{"compound": "TaWMoSi6", "space_group": "Cm", "method": "SevenNet-0 (machine-learned potential)", "min. optical phonon freq. at Γ (imag. as negative) [1/cm]": 82.17}
{"compound": "fluorite-type Ga2Pt", "system": "(001)-plane biaxial strain: +0.8%", "method": "SevenNet-0 (machine-learned potential)", "min. optical phonon freq. at Γ (imag. as negative) [1/cm]": 132.5}
{"compound": "Nb2TiO6", "space_group": "P-3m1", "method": "SevenNet-0 (machine-learned potential)", "min. optical phonon freq. at Γ (imag. as negative) [1/cm]": 107.7}
{"compound": "AlIn2P3", "space_group": "I-4m2, No. 119", "method": "PET-OMAD-S (machine-learned potential)", "min. optical phonon freq. at Γ (imag. as negative) [1/cm]": 63.80}
{"compound": "GaInP2", "space_group": "P3m1, No. 156", "system": "under biaxial strain of +4.5% in the (0001) plane, other dimensions fixed", "method": "GGA-PBE", "min. optical phonon freq. at Γ (imag. as negative) [1/cm]": 50.07}
{"compound": "CdClHO", "space_group": "P63mc, No. 186", "method": "GGA-PBE", "min. optical phonon freq. at Γ (imag. as negative) [1/cm]": 17.52, "ε_∞ (isotropic average)": 3.470, "static refractive index n(0) averaged over directions": 1.863, "refractive index difference n_e − n_o": -0.119}
{"compound": "FeO6SrTiZr", "space_group": "F-43m, No. 216", "method": "PET-OMat-S (machine-learned potential)", "min. optical phonon freq. at Γ (imag. as negative) [1/cm]": -255.8}
{"compound": "MoNbS4", "space_group": "P-6m2, No. 187", "method": "PBE+D3(BJ)", "min. optical phonon freq. at Γ (imag. as negative) [1/cm]": 29.86}